Relaxed structures from a DFT study of interstitial Pd in GeSi3 (P-4m2)

They can include metastable forms and reference structures, such as a clean host or a free molecule. Learned potentials proposed many of the starting structures, and made any amorphous part.

A periodic cell (Ge12PdSi36, charge +2), relaxed in r2SCAN:
49
Lattice="-3.8855 -7.7711 -5.4926 3.8855 -7.7711 5.4926 -7.7711 3.8855 5.4926" pbc="T T T"
Pd -2.718 -7.766 -3.553
Si -5.856 -5.801 -2.737
Si -5.782 -7.775 -1.43
Si -5.869 -3.877 -1.368
Si -1.973 -11.709 -1.333
Si -1.922 -7.765 -1.302
Si -1.98 -3.825 -1.321
Ge -3.879 -7.764 0.02
Ge -7.817 -3.888 0.033
Ge -3.929 -3.889 0.026
Si -0.036 -13.492 1.438
Si -3.885 -9.715 1.424
Si -0.022 -9.739 1.421
Si -7.734 -5.877 1.4
Si -3.874 -5.826 1.432
Si -0.003 -5.808 1.407
Si -0.019 -2.062 1.435
Si -7.752 -1.91 1.411
Si -3.891 -1.944 1.419
Si -5.833 -9.71 2.721
Si -9.653 -5.978 2.746
Si -5.81 -5.835 2.742
Si -1.93 -5.818 2.746
Si -1.954 -1.967 2.744
Si -5.818 -1.944 2.742
Si -1.954 -9.719 2.758
Si -9.669 -1.787 2.762
Si -5.821 -11.669 4.045
Si 1.84 -7.77 4.047
Si -5.806 -7.781 4.072
Si -1.943 -7.764 4.079
Si -5.806 -3.89 4.081
Si -1.955 -3.892 4.106
Si -5.788 0.001 4.069
Ge -7.748 -7.758 5.434
Ge -7.737 -0.016 5.422
Ge -3.875 -7.766 5.467
Ge -0.035 -7.776 5.504
Ge -7.719 -3.891 5.492
Ge -3.888 -3.897 5.495
Ge -0.032 -3.88 5.512
Ge -3.84 -0.018 5.452
Si -3.899 -5.842 6.892
Si -0.01 -5.83 6.901
Si -3.88 -1.945 6.883
Si -5.842 -5.848 8.21
Si -1.952 -5.844 8.205
Si -5.826 -1.92 8.201
Ge -3.943 -3.905 10.801

A periodic cell (Ge12PdSi36, charge +1, atomic moments summing to 0.6 μB), relaxed in r2SCAN with forces of up to 0.16 eV/Å left:
49
Lattice="-3.8855 -7.7711 -5.4926 3.8855 -7.7711 5.4926 -7.7711 3.8855 5.4926" pbc="T T T"
Si -1.9 -9.834 -2.675
Si -5.837 -5.831 -2.743
Si -1.916 -5.709 -2.66
Si -5.821 -7.774 -1.403
Si -1.932 -7.777 -1.362
Si -5.84 -3.886 -1.395
Si -1.96 -11.731 -1.334
Si -1.962 -3.808 -1.323
Ge -3.883 -7.767 0.001
Ge -7.792 -3.896 0.013
Ge -3.916 -3.878 0.034
Si -0.008 -13.582 1.423
Si -3.895 -9.709 1.407
Si -0.025 -9.733 1.402
Si -7.759 -5.871 1.429
Si -3.879 -5.832 1.416
Si -0.014 -5.811 1.402
Si 0.006 -1.956 1.431
Si -7.777 -1.921 1.432
Si -3.89 -1.935 1.427
Pd -10.074 -3.872 1.634
Si -5.836 -9.712 2.731
Si -1.959 -9.717 2.75
Si 1.919 -9.733 2.712
Si -5.814 -5.831 2.75
Si -1.936 -1.94 2.747
Si -1.941 -5.822 2.751
Si -5.828 -1.946 2.756
Si 1.814 -7.779 4.018
Si -5.856 -11.663 4.055
Si -5.834 -7.78 4.077
Si -1.966 -7.771 4.085
Si -5.826 -3.891 4.093
Si -1.949 -3.883 4.093
Si -5.824 0 4.087
Ge 3.764 -7.773 5.333
Ge -7.758 -7.786 5.483
Ge -3.902 -7.778 5.483
Ge -0.047 -7.776 5.507
Ge -7.757 -3.885 5.501
Ge -3.889 -3.893 5.494
Ge -0.027 -3.889 5.515
Ge -7.753 0.023 5.492
Ge -3.878 -0.01 5.481
Si -3.896 -5.84 6.891
Si -0.012 -5.836 6.905
Si -3.89 -1.951 6.891
Si -1.954 -5.843 8.225
Si -5.844 -1.931 8.208
